Computed values

crystal	system	theory	remark	stable charge with the Fermi level at the VBM of monoclinic ZrO2 [e]	stable charge with the Fermi level at the CBM of monoclinic ZrO2 [e]
oxygen interstitial near the interface between monoclinic ZrO2(001) and amorphous SiO2	4.1 Å inside a-SiO2 from interface 1, Si coordination number 2 (q = 0) and 2 (q = -2)	HISS	one site in one model; shallow levels aren't counted; includes a wider rearrangement of the stack; the defect moves or rebonds away from this site; its depth differs with its charge	0.00	-2